Task: estimate the HSE result for LaCuNiGe2 (space group I-4m2) (on the lattice of LaCuAuGe2).
Answer: calculated E_gap 0.00 eV